Within r²SCAN+D3(BJ), a B_Ga center (site 4 of 6) in Ga6N3P2As (space group Pm, monoclinic) (sublattice concentration 1/12) is found to have an energy of substitution of 0.68 eV.